Computed values

When Ge on Ga's site next to Li on Ga's site in wurtzite GaN [P63mc] (charge -1, Cs symmetry) is calculated with r2SCAN, the average distance between the defect Li atom and 4 neighboring N atoms is 2.031 Å and the total spin magnetic moment is 0 Bohr magnetons.